Task: estimate the r2SCAN molecular dynamics result for one impact of a neutral 14.3 eV Xe atom on bare Pt(111) (incident at 45° from the normal, on a line that passes 1.63 Å from Pt at the top and 1.95 Å from Pt at the top, slab at 0 K, depths below the host's highest atom, negative above it) (remark: one trajectory, not a mean).
Answer: kinetic energy of the target slab 89.2 fs into the simulation 0.47 eV, kinetic energy of the target slab 96.3 fs into the simulation 1.21 eV, kinetic energy of the target slab 128.4 fs into the simulation 4.09 eV, kinetic energy of the target slab 171.5 fs into the simulation 3.28 eV, kinetic energy of the target slab 213.3 fs into the simulation 2.20 eV and kinetic energy of the target slab 255.2 fs into the simulation 1.95 eV

Q: What does PBEsol at r2SCAN's lattice give for the Hᵢ–Sn_Si center in diamond cubic Si (charge +1, Cs symmetry, local vibrational mode: the highest of 2, mainly a stretch of Si-H) (remark: rough, as the stretch pulls hard on its neighbours)?
A: The harmonic vibrational frequency (64-site supercell, single k-point) is 1904 cm^-1.

Task: estimate the LAK + Landauer transport result for C at the 22° (10 9̄ 1̄ 7)/(5 1̄1 6 7) asymmetric GB in hcp Ru (putative ground state, 3.37 solutes/nm²) (remark: the same calculation in r2SCAN missed its lab check on pure metals' clean boundaries).
Answer: additional specific resistance due to the solute -0.013 fΩ m², resistance–area product (RA) 0.651 fΩ m², mean reflection coefficient for electrons arriving from the (10 9̄ 1̄ 7) grain 50.3 %, mean reflection coefficient for electrons arriving from the (5 1̄1 6 7) grain 51.5 % and specific Landauer conductance (per unit area) 0.7817 ×10¹⁵ S/m²

Task: estimate the optB88-vdW//r2SCAN+rVV10 result for the reaction HfCp(NMe2)3 → Hf(C5H5)(NMe2)2* + NMe2* (HfCp(NMe2)3 = (cyclopentadienyl)tris(dimethylamido)hafnium) at a full inhibitor layer of HCOOH (bound by HCOOH → CHO2* + ½ H2; 7.4 per nm²) on bare W(110) (1.48 nm² cell) (remark: not checked against measurements; from a constrained structure, not a true saddle; the inhibitors move aside, over an unknown barrier).
Answer: transition-state energy relative to the separated reactants 3.85 eV, transition-state energy relative to the adsorbed state 4.84 eV and shift of the transition-state energy by the inhibitor, inhibited less uninhibited surface, each at its best site 6.08 eV

Task: estimate the ωB97M-V//ωB97X-D3(BJ) result for gas-phase fragmentation of the MoO₂ClBr⁻ anion to MoOClBr⁻ and atomic oxygen (remark: not checked against measurements; unsure, as CCSD(T) disagrees).
Answer: 0 K dissociation energy 6.32 eV

Task: estimate the rev-vdW-DF2 result for the BHBr₂/Mo(111) adsorption system (remark: this method missed its lab check).
Answer: E_ads (negative if bound) -2.90 eV and formation energy relative to HBr(g), BH₃(g) and H₂(g) -4.46 eV

Q: What does r2SCAN+rVV10 with PBEsol's Born charges and ε∞ give for anatase-type TiO₂ containing 1 oxygen vacancy and 1 Ti-site Zn for every 8 formula units (most stable configuration found, fully relaxed cell, monoclinic Cm, parent anatase axes with a ≤ b, monodomain, constant strain, T = 0 K) (remark: this method missed its lab check; the cell is polar, so this may be a frozen ferroelectric's response)?
A: The average static dielectric constant is 37.6, the static k-value in the a direction is 37.3, the εb(0) is 52.1 and the static εr along c is 23.5.

Task: estimate the HISS result for V_O–S complex near the a-HfO₂/a-InGa₃Zn₂O₈ interface (0.2 Å from interface 1 on the amorphous HfO₂ side) (remark: one site in one model; includes a wider rearrangement of the stack; a lower structure may be missing; not checked against measurements).
Answer: dissociation energy for release of a free S atom, defect charge q = +2 in both initial and final states 1.94 eV, S binding energy with EF at the valence band edge of a-InGa₃Zn₂O₈ (free-atom reference, positive = bound) 8.48 eV, binding energy Eb referenced to an isolated S atom, positive for a bound state, for the Fermi level at the middle of the amorphous InGa₃Zn₂O₈ band gap 4.67 eV and binding energy Eb referenced to an isolated S atom, positive for a bound state, for the Fermi level at the conduction band minimum of amorphous InGa₃Zn₂O₈ 3.05 eV